* Mn2Pd3S6 (space group R-3m): the RPA on the rivals' mixture (on r²SCAN's orbitals) RPA energy with respect to decomposition products 76 meV per atom
* Ni₂MoO₅ (space group No. 40): r²SCAN+U heat of formation -1.48 eV atom⁻¹
* Sr₃MnAsF₅ (space group No. 186): r²SCAN+U bulk modulus 64 GPa
* K₇Co₇O₁₆ (space group No. 81): r²SCAN+U density ρ 3.12 g/cm3, signed distance to the hull of all other phases (positive above) 123 meV per atom
* Sr₃La₂As₄ (space group No. 63): r2SCAN meta-GGA heat of formation -1.44 eV atom⁻¹
* NbNi₃P₃ (space group No. 11), non-spin-polarized: r²SCAN+rVV10 heat of formation -0.59 eV atom⁻¹
* SiAs₂Se₇ (space group No. 2): r²SCAN+rVV10 V/N 28.3 Å³/atom
* LaCCl (space group No. 12): r²SCAN+rVV10 bulk modulus 32 GPa
* FeCo₂Ga₂Ge (space group No. 65): revTPSS V/N 13.8 Å³/atom
* Ti₂RuO₆ (space group No. 14): r²SCAN+U maximum altermagnetic spin splitting 0.37 eV, avg. altermagnetic splitting ΔE_avg 0.080 eV, energy gain of the most stable altermagnetic configuration over the lowest non-altermagnetic one 0.0 meV per magnetic atom
* AlNb₃O₆ (space group No. 2): r2SCAN meta-GGA heat of formation -2.67 eV atom⁻¹
* MnAlO₃(OH) (space group No. 6), (100) facet: r²SCAN+rVV10 (remark: may be polar) surface energy γ 1.41 J/m2